First-principles data

PBEsol on HSE06 geometries gives the complex formed by O-site Cl and Ga-site Ca in β-Ga$_{2}$O$_{3}$ (C2/m) (charge +2, spin 1, on the Ga site with 4 O at a mean 1.84 Å and the O site with 3 Ga at a mean 1.91 Å, about C1 symmetry, nucleus: Ga with 6 O at 1.90 to 2.20 Å, 2.0 Å from the atom with the most spin) a ⁶⁹Ga quadrupole coupling constant of 18.7 MHz and an integrated spin magnetization in the atom's Voronoi volume of -0.005 electrons.
PBEsol on HSE06 geometries predicts that In on Ga's site next to Mn on Ga's site in wurtzite GaN (P63mc) (charge 0, spin 2, about Cs symmetry, nucleus: Ga with 4 N at 1.93 to 1.96 Å, 3.23 Å from the atom with the most spin, mean of 2 alike) has a ⁶⁹Ga quadrupole coupling constant of -6.51 MHz and an integrated spin magnetization in the atom's Voronoi volume of 0.015 electrons.
PBEsol on HSE06 geometries gives the complex formed by O-site N and In-site Ga in bixbyite In$_{2}$O$_{3}$ (Ia$\bar{3}$) (charge 0, spin 1/2, on the In site with 6 O at a mean 2.19 Å, about C1 symmetry, nucleus: Ga with 4 O at 1.97 to 2.25 Å and 1 N at 2.00 Å, part of the defect, 2.0 Å from the atom with the most spin) a ⁶⁹Ga quadrupole coupling constant of -18.0 MHz and an integrated spin magnetization in the atom's Voronoi volume of -0.007 electrons.
DD-PBE0 on HSE06 geometries gives the complex formed by Al-site Zn and Al-site Ga in sapphire (Al$_{2}$O$_{3}$) (charge 0, spin 1/2, about C1 symmetry, nucleus: Ga with 6 O at 1.89 to 2.09 Å, part of the defect, 4.26 Å from the atom with the most spin) (remark: HSE06, which gave the structure, may spread the hole too far) a ⁶⁹Ga quadrupole coupling constant of 9.37 MHz and an integrated spin magnetization in the atom's Voronoi volume of -0.001 electrons.
r²SCAN on HSE06 geometries predicts that the complex formed by O-site N and O-site N in InGaZnO$_{4}$ (P2/m) (Ga and Zn ordered in rows, charge +1, spin 1/2, on the O site with 2 Ga and 2 Zn at a mean 1.99 Å and the O site with 2 Ga and 2 Zn at a mean 1.99 Å, about C2h symmetry, nucleus: Ga with 5 O at 1.88 to 2.16 Å, 3.55 Å from the atom with the most spin, mean of 4 alike) (remark: the sign means little, as η is near 1) has a ⁶⁹Ga quadrupole coupling constant of -8.13 MHz.
DD-PBE0 on HSE06 geometries predicts that substitutional Ga in cubic diamond (C) (charge +1, spin 1, about C3v symmetry, nucleus: Ga with 4 C at 1.76 to 1.82 Å, part of the defect, 1.82 Å from the atom with the most spin) (remark: probably depends on the cell's size) has a ⁶⁹Ga quadrupole coupling constant of -69.1 MHz and an integrated spin magnetization in the atom's Voronoi volume of 0.131 electrons.
HSE gives the complex formed by Na at an interstitial site and Si-site Ga in α-quartz SiO$_{2}$ (P3$_{2}$21) (charge +1, spin 1/2, about C1 symmetry, nucleus: Ga with 4 O at 1.75 to 1.97 Å, part of the defect, 1.97 Å from the atom with the most spin) (remark: HSE06, which gave the structure, may spread the hole too far) a ⁶⁹Ga quadrupole coupling constant of 57.0 MHz, a η$_{Q}$ of 0.65, an integrated spin magnetization in the atom's Voronoi volume of -0.009 electrons, a s-orbital spin population in the atom's PAW sphere of -0.004 electrons and a spin-up minus spin-down p occupation in the atom's PAW sphere of -0.009 electrons.